Simulation summary

GGA-PBE predicts that CoAuSi2 (cobalt gold silicide) [Pmc21] has a min. optical phonon freq. at Γ (imag. as negative) of 54.56 1/cm.

PET-OMat-S+D3(BJ) (machine-learned potential) gives HfZrS4 (hafnium zirconium sulfide) [C2/m] a mean atomic volume of 21.7 Å3/atom.

SevenNet-0 (machine-learned potential) predicts that RuPtRh2Ni2 intermetallic [C2/m] has an arithmetic mean of the Voigt and Reuss shear moduli of 64.17 GPa, a Young's modulus (Voigt–Reuss–Hill average) of 177.7 GPa, a highest Γ-point phonon frequency of the simulation cell of 236.4 1/cm, a ΔE_mix vs. C2/m RuRh3Ni2 and C2/m RuPt3Ni2 of -15.08 meV/atom, a Hill-averaged Poisson ratio of 0.385 and a polycrystalline longitudinal sound velocity of 5.162 km s⁻¹.

vdW-DF gives the (11-20) surface plane of ferroelectric LiTaO3 [R3c] (7.8-Å-thick slab) an EA of 4.05 eV.

LDA predicts that a sheet of Mn1 P1 Se3 [C2/m] (layer count 2) has a net magnetization of 0.90 μ_B/atom.

rev-vdW-DF2 predicts that a neutral W vacancy in WMoSeTe3 [P3m1] (24-atom cell) (remark: doubtful) has a net spin magnetisation per cell of 0.412 μB and a largest atomic spin magnetic moment of 0.051 μB.

GGA-PBE predicts that Li substituting for Ni (site 3 of 3) in Ni3 O6 Te1 [R3] (1/12 substitution) has a lattice parameter a of 5.128 Å, a cell parameter along the c axis of 13.94 Å, an avg. dopant–NN distance (6 neighbors) of 2.169 Å and a change in average atomic volume of -0.698 %.

GGA-PBE gives Li2CdCl4 (lithium cadmium chloride) [Fd-3m] a mean atomic volume of 22.3 Å3/atom.